DFT results

| compound | case | method | result |
|---|---|---|---|
| wurtzite AlN carrying Ca on the cation sublattice at 2.08% site occupancy and O on the anion sublattice at 2.08% site occupancy | stress-free, one quasi-random Al47CaN47O cell | r2SCAN+rVV10 | mean atomic charge of Al from Bader analysis 2.50 e; mean atomic charge of Ca from Bader analysis 1.43 e; mean atomic charge of N from Bader analysis -2.49 e; mean atomic charge of O from Bader analysis -1.74 e |
| zincblende Al0.83Sc0.17N with 4.17% In cation substitution | stress-free, one quasi-random Al38Sc8In2N48 cell | r2SCAN+rVV10 | mean atomic charge of Al from Bader analysis 2.49 e; mean atomic charge of Sc from Bader analysis 1.87 e; mean atomic charge of In from Bader analysis 1.49 e; mean atomic charge of N from Bader analysis -2.34 e |
| rock salt Al0.75Sc0.25N with Hf on 12.5% of the cation sites and compensating vacancies on 4.17% of the cation sites | stress-free, one quasi-random Al28Sc12Hf6N48 cell | r2SCAN+rVV10 | mean atomic charge of Al from Bader analysis 2.52 e; mean atomic charge of Sc from Bader analysis 1.89 e; mean atomic charge of Hf from Bader analysis 2.38 e; mean atomic charge of N from Bader analysis -2.24 e |
| zb-AlN:Zn,Si with Zn on 25% and Si on 25% of cation sites | stress-free, one quasi-random Al24Zn12Si12N48 cell | r2SCAN+rVV10 | mean atomic charge of Al from Bader analysis 2.50 e; mean atomic charge of Si from Bader analysis 3.14 e; mean atomic charge of Zn from Bader analysis 1.10 e; mean atomic charge of N from Bader analysis -2.31 e |
| polar orthorhombic (Pca21) ZrO2 with Al on 6.25% of the cation sites and compensating vacancies on 1.56% of the O sites | (111) film at +1% biaxial strain, one quasi-random Zr30Al2O63 cell | r2SCAN+rVV10 | mean atomic charge of Al from Bader analysis 2.59 e; mean atomic charge of Zr from Bader analysis 2.69 e; mean atomic charge of O from Bader analysis -1.36 e |
| wurtzite AlN with Sr on 12.5% of the cation sites and Ti on 12.5% of the cation sites | stress-free, one quasi-random Al36Sr6Ti6N48 cell | r2SCAN+rVV10 | mean atomic charge of Al from Bader analysis 2.49 e; mean atomic charge of Ti from Bader analysis 2.02 e; mean atomic charge of Sr from Bader analysis 1.41 e; mean atomic charge of N from Bader analysis -2.29 e |
| (Mg, Zr)-codoped w-AlN with Mg on 12.5% and Zr on 12.5% of cation sites | stress-free, one quasi-random Al36Mg6Zr6N48 cell | r2SCAN+rVV10 | mean atomic charge of Al from Bader analysis 2.49 e; mean atomic charge of Zr from Bader analysis 2.29 e; mean atomic charge of Mg from Bader analysis 1.70 e; mean atomic charge of N from Bader analysis -2.37 e |
| Al/Nb co-doped orthorhombic Pbcn HfO2 with 3.12% Al and 3.12% Nb on the cation sites | stress-free, one quasi-random Hf30AlNbO64 cell | r2SCAN+rVV10 | mean atomic charge of Al from Bader analysis 2.60 e; mean atomic charge of Hf from Bader analysis 2.74 e; mean atomic charge of Nb from Bader analysis 2.91 e; mean atomic charge of O from Bader analysis -1.37 e |